Calculated properties

1. Ti(N(CH3)2)2(NH3)Cl adsorbed on N/Ti-terminated TiN(100): rev-vdW-DF2 intramolecular Ti–Cl bond length of the adsorbed species 2.40 Å
2. Ti(N(CH3)2)Cl adsorbed on Al-terminated Al3Ti(110): rev-vdW-DF2 (remark: the program warned about an electronic state) intramolecular Ti–Cl bond length of the adsorbed species 2.33 Å